Calculated properties

With RPBE at r2SCAN's lattice, we obtain for the indium–carbon complex (In_Si–C_i) in Si (charge -1, Cs symmetry, local vibrational mode: the 3rd highest of 3, mostly of atoms other than the defect's C) an ω_harm (64-site cell, 1 k-point) of 539 1/cm.
Calculations on the sulfur–oxygen complex (S_C–O_i) in 4H-SiC (4H polytype, charge 0, Cs symmetry, local vibrational mode: the highest of 2) with PBEsol at r2SCAN's lattice (remark: the structure may be metastable in r2SCAN; may lie within the host's longitudinal optical band) yield a ν_harm of 972 1/cm.
With rev-vdW-DF2, we obtain for the band of the bend of GeH bonded to Ge and two Si (2 modes per cell) at the reacting site before the step Si-H* + Hf(NMe2)4 → Si-Hf(NMe2)3* + HNMe2 on dimerized 2×1 (100) surface of Si0.5Ge0.5 with one hydrogen atom chemisorbed on each dimer atom (1.2 nm² supercell) (remark: one random arrangement of the alloy) an intensity-weighted harmonic frequency ΣI_iω_i/ΣI_i of 534 1/cm.
With PBEsol at r2SCAN's lattice, we obtain for the scandium–silicon complex (Sc_Hf–Si_Hf) in monoclinic HfO2 (charge -1, C1 symmetry, local vibrational mode: the 2nd highest of 2, mainly a stretch of O-Si) (remark: its lab check passed, but had no case like this; may lie within the host's longitudinal optical band) a ν_harm of 823 1/cm.